DFT results

Sr3Hg (space group Fm-3m, #225) by DFT-PBE (remark: doubtful) -> volume 40.7 Å³ per atom
InAlO3 (space group R32, #155), ε_[0001] = +0.75%, uniaxial by optB88-vdW (remark: doubtful) -> directionally averaged hole effective mass (harmonic mean) 1.877 m_0
Si3CSn2 (space group P3m1, #156), (0001) biaxial strain, ε = +3% by SCAN -> volume 21.9 Å³ per atom
Ge2SiN4 (space group I-42d, #122) by optB86b-vdW -> effective mass of electrons 0.29 m_0
lanthanum copper oxyselenide (space group P4/nmm, #129), +2% (001) biaxial strain, out-of-plane dimension fixed by PET-OMAD-S (machine-learned potential) -> total energy per atom referenced to zero strain 8.224 meV atom⁻¹, ⟨σ_∥⟩ (tension positive) 3.676 GPa
Ga2AsBi (space group R3m, #160) by DFT-PBEsol -> E_form -0.08 eV/atom
barium monoferrite (space group Cm, #8) by DFT-r2SCAN -> largest on-site spin moment 3.880 Bohr magnetons [experimental value: BaFe2O4 (Cmc21): ordered moment 4.58 μB (for Fe)]
calcium nitride chloride (space group R-3m, #166), ε_[0001] = -3%, uniaxial by PBE+D3(BJ) -> total energy per atom referenced to zero strain 5.636 meV atom⁻¹, σ_uniaxial (tensile > 0) -3.220 GPa